crystal; space group; case; functional; result
RhS4SnZn; Imma, #74; 119Sn Mössbauer parameters; r²SCAN; "tin quadrupole splitting Δ 0.53 mm/s; zz component of the Sn electric-field-gradient tensor in its principal axis system -6.39 ×10²¹ V/m²; Sn-site field-gradient asymmetry parameter 0.01"
YRh4B4; P42/nmc; -; r²SCAN; "per-atom electron population of the occupied Y(4d) states 1.9; mean energy of the filled yttrium 4d states measured from the Fermi level -3.54 eV; per-atom electron population of the occupied Rh(4d) states 8.1; mean energy of the filled rhodium 4d states measured from the Fermi level -3.58 eV; per-atom electron population of the occupied B(2p) states 2.4; mean energy of the filled boron 2p states measured from the Fermi level -4.75 eV"
Cu3La2Ni; Pmm2, #25; -; r²SCAN; "plasma energy ħω_p 4.54 eV; Fermi velocity vF (rms) 4.57 ×10⁵ m/s; interconnect figure of merit ρλ 11.8 ×10⁻¹⁶ Ω m²; lowest plasma frequency ωp 3.83 eV; maximum Drude plasma frequency 5.02 eV; resistivity–mean free path product along the best axis 9.89 ×10⁻¹⁶ Ω m²"
Co3RhPt4; Pmma; -; r²SCAN; "net magnetization 0.91 T; spin polarization P at the Fermi energy -41 %"
Mg2PtSi; P63/mmc; -; r²SCAN; "σ_abs/V for a small spherical nanoparticle in water at λ = 400–700 nm 14 μm²/μm³; σ_abs/V for a small spherical nanoparticle in water at λ = 700–1350 nm 6.2 μm²/μm³"
Pb2CdO2IBr; Cm; -; r²SCAN+rVV10; "average Bader charge of Pb 1.28 e; average Bader charge of Cd 1.13 e; average Bader charge of O -1.23 e; average Bader charge of I -0.57 e; average Bader charge of Br -0.66 e"
PtZn4; Im-3m, #229; -; r²SCAN; "plasma energy ħω_p 1.22 eV; Fermi velocity vF (rms) 3.01 ×10⁵ m/s; interconnect figure of merit ρλ 106 ×10⁻¹⁶ Ω m²"
C13H10N4O; P-1, #2; -; r²SCAN+rVV10; "average Bader volume per C atom 9.3 Å^3; average Bader volume per H atom 6.2 Å^3; average Bader volume per O atom 16.7 Å^3; average Bader volume per N atom 14.6 Å^3"
Sc3Ag4Al2; C2/m; -; r²SCAN; C46 -10.6 GPa
Al6GdY; P-6m2, #187; -; r²SCAN; "per-atom electron population of the occupied Gd(5d) states 2.6; mean energy of the filled gadolinium 5d states measured from the Fermi level -2.14 eV; per-atom electron population of the occupied Gd(4f) states 7.0; mean energy of the filled gadolinium 4f states measured from the Fermi level -5.05 eV; per-atom electron population of the occupied Y(4d) states 2.4; mean energy of the filled yttrium 4d states measured from the Fermi level -2.07 eV"
IrSe6Ta2; C2/m, #12; -; r²SCAN+rVV10; "imaginary dielectric function ε2 (interband only) at 3 eV 10; imaginary dielectric function ε2 (interband only) at 5 eV 11"
B2GeRh5; Immm, #71; -; r²SCAN; "4d-projected local density of states at the Fermi level per eV per rhodium atom 0.67; 4s-projected local density of states at the Fermi level per eV per germanium atom 0.047; 4p-projected local density of states at the Fermi level per eV per germanium atom 0.19; 2p-projected local density of states at the Fermi level per eV per boron atom 0.092"